crystal; theory; remark; result
NbN-gated GaN with a 14-monolayer nitride barrier (layer sequence 9×Al, 1×In, 4×Al) and In in channel monolayer 6 at strain ε = −2%; LDA; planes in order from the GaN; "2DEG density 16.7 10¹²/cm²; buckling height of the least buckled nitride plane 0.57 angstrom; depth of the electron gas 12.1 angstrom; subband level spacing ΔE_sub 0.767 eV"
AlN/GaN heterostructure at +0% strain (TiC gate, 13 ML barrier, In in layer 6 of the channel); LDA; planes in order from the GaN; "2DEG density 24.0 10¹²/cm²; average potential barrier height 2.17 eV; buckling height of the least buckled nitride plane 0.55 angstrom; depth of the electron gas 11.4 angstrom; subband level spacing ΔE_sub 0.676 eV"